Q: What does DFT-r2SCAN give for a (110) slab of cubic Pd3SrO4 (space group Pm-3n) (SrO2-terminated, with Pd beneath)?
A: The work function is 3.56 eV.

Task: estimate the DFT-r2SCAN result for a (001) slab of tetragonal Au2BaO4 (space group I41/a) (terminated by half a layer of O, with 2 Au beneath).
Answer: work function 6.45 eV

Task: estimate the DFT-r2SCAN result for a (111) slab of cubic CdCo3N (space group Pm-3m) (N-terminated, with Co3Cd beneath).
Answer: work function 4.67 eV

Task: estimate the DFT-r2SCAN result for the (10-11) surface of YFeCo3B (space group P6/mmm) (ending in Fe over Co).
Answer: work function 4.21 eV